Formula & System & Functional & Remark & Result \\
\hline
amorphous SiO$_2$ with a surface OH density of 4.1 nm⁻² & reaction O-H* + O-GaCl2* → (O)2GaCl* + HCl (later ligand exchange; following O-H* + GaCl3 → O-GaCl2* + HCl; the grafted Ga is bonded to one O and one OH of the surface), 1.45 nm² cell & HSE06-D3(BJ)//r²SCAN+rVV10 & r2SCAN+rVV10 missed its lab check on barriers; one patch of a glass that a learned potential made; other bonds change too & reverse barrier height measured from the adsorbed product state 0.34 eV; overall activation energy (maximum energy increase from any state to any later state, including desorption) 1.85 eV \\
stepped (0001) surface of 4H-SiC (bilayer step height), all other surface sites capped by H & reaction AlCl3(g) → AlCl2* + Cl* (dissociative adsorption) at two neighbouring atoms of a step's edge (bare C and bare C), 2.62 nm² cell & RPBE//r²SCAN+rVV10 & r2SCAN+rVV10 missed its lab check on barriers; a higher saddle may lie on the way; a spin crossing wasn't calculated; the saddle covers only a later part of the step; the saddle covers only part of the step & reverse reaction barrier 0.05 eV \\
a Ge dangling bond (backed by two Si and one Ge) near the interface of SiO2 on relaxed Si0.25Ge0.75(001) & 0.9 Å into the Si0.25Ge0.75 from interface 1, total charge 0, reaction: Ge-H + H′2 → Ge-H′ + HH′ & HSE & one path at one site in one model; the products have a lower arrangement; this method missed its lab check & activation energy of the reverse reaction 2.32 eV; reaction energy, ΔE 0.70 eV \\
As3≡Ga• dangling bond near the HfO$_2$/GaAs(110) interface & 1.0 Å into the GaAs from interface 1, the upper (110) face of GaAs against HfO2, total charge +1, reaction: Ga-H + H on an anion → bare Ga + H2 & r²SCAN & one path at one site in one model; not checked against measurements & activation energy of the reverse reaction 0.30 eV \\
dangling bond on a silicon atom with two Si and one O nearest neighbors, in the vicinity of the HfO$_2$/Si(001) interface & 0.4 Å into the Si from interface 1, the upper (001) face of Si against HfO2, total charge 0, reaction: Si-H + NH3 → Si-NH2 + H2 & r²SCAN & one path at one site in one model; the products have a lower arrangement; not checked against measurements & activation energy of the reverse reaction 1.53 eV; reaction energy, ΔE -0.06 eV \\
Ge(100)-(2×1), with one F on each dimer atom & etch step (*Ge)GeF3 + HCl(g) → *GeH + GeClF3(g) (HCl breaking the last Ge-Ge back bond; once the site has reacted with 2 F2), 1.28 nm² cell & HSE06-D3(BJ)//r²SCAN+rVV10 with a ωB97M-V cluster correction & r2SCAN+rVV10 missed its lab check on barriers; may include the relief of strain in an etched pit; other bonds change too & activation energy of the reverse reaction starting from the adsorbed products 0.83 eV \\